At the DFT-r2SCAN level, an added W atom in a-Ru₈₀P₂₀ (seeded in the largest open-volume sites and relaxed, site-averaged) (remark: not checked against measurements; a learned potential made the glass) shows a formation energy with μ_W = E(bulk W) of 0.62 eV.
According to RPBE on rescaled r2SCAN geometries, the bound Ar–vacancy pair, with the vacancy on the Al site, in copper dialuminide [#140] (Ar next to 11 Al and 4 Cu, including the vacancy's formation, Ar taken from Ar gas, removed Al referred to the pure element) (remark: not checked against measurements) has a solution energy E_sol excluding zero-point energy of 4.84 eV and a ZPE-corrected solution energy (ZPE from r2SCAN) of 4.87 eV.
According to DFT-r2SCAN, Mg on Ti's site in TiC [Fm-3m] (remark: not checked against measurements) has a Mg impurity formation energy, referenced to bulk Mg and bulk Ti of 4.67 eV.
At the rev-vdW-DF2 on r2SCAN+rVV10 geometries level, one NH3 molecule in Si₃₂P₄O₇₄ model of phosphosilicate glass with one phosphorus atom per eight silicon atoms (deepest energy well in a single cell, centered 2.05 Å from the closest atom of the undisturbed matrix, with a closest contact of 1.99 Å between N and Si) (remark: not checked against measurements; the glass is a bond-switching model) shows a binding energy of the dissolved species in the host (free gas as zero, negative if bound) of -0.64 eV.
According to r2SCAN+rVV10, one He atom in AlN (amorphous) (deepest energy well in a single cell, centered 2.28 Å from the closest atom of the undisturbed matrix, with a closest contact of 2.32 Å between He and Al) (remark: not checked against measurements; a learned potential made the glass) has a binding energy of the dissolved species in the host (free gas as zero, negative if bound) of 0.59 eV and a vibrational zero-point contribution to the solution energy E_sol of 0.07 eV.
At the RPBE on r2SCAN geometries level, an added Na atom in a-TiSi (seeded in the largest open-volume sites and relaxed, site-averaged) (remark: not checked against measurements; a learned potential made the glass) shows a formation energy with μ_Na = E(bulk Na) of 1.91 eV.
At the RPBE on rescaled r2SCAN geometries level, vacancy-trapped oxygen in ruthenium [#194] (O neighboring 3 Ru, incl. vacancy formation, μ_O from O₂(g)) (remark: not checked against measurements) shows a solution energy E_sol excluding zero-point energy of 1.70 eV and a ZPE-corrected solution energy (ZPE from r2SCAN) of 1.74 eV.
At the DFT-r2SCAN level, the Au_Si defect in titanium disilicide [#70] (remark: not checked against measurements) shows an Au impurity formation energy, referenced to bulk Au and bulk Si of 1.75 eV.
According to PBEsol on r2SCAN geometries, the Ptᵢ defect in hafnium nitride [#225] (remark: not checked against measurements; it pushes an atom of N off its site) has a heat of solution of Pt from bulk platinum of 9.04 eV.
At the PBEsol on r2SCAN geometries level, an interstitial Mg in OSG (SiCOH) (a quarter of bridging linkages CH₂) (charge state q = +1, electron chemical potential at midgap, average over the cells' most stable sites) (remark: not checked against measurements; the glass is a bond-switching model) shows a formation energy with μ_Mg = E(bulk Mg) of 1.29 eV and an E_sol (ref. free Mg atom) of -0.42 eV.
At the DFT-r2SCAN level, Pt on Mo's site in MoSi2 [I4/mmm] (rich limits set by the pure elements or spontaneous vacancies, ignoring other compounds) (remark: not checked against measurements; may not be converged with the cell's size) shows an E_sol(Pt), Mo-rich, μ_Pt = E_bulk(Pt) of 2.19 eV and an E_sol(Pt), Si-rich, μ_Pt = E_bulk(Pt) of 0.78 eV.
According to RPBE on r2SCAN geometries, the Cu_W defect in tungsten disilicide [#139] (remark: not checked against measurements; may not be converged with the cell's size) has a Cu impurity formation energy, referenced to bulk Cu and bulk W of 2.72 eV.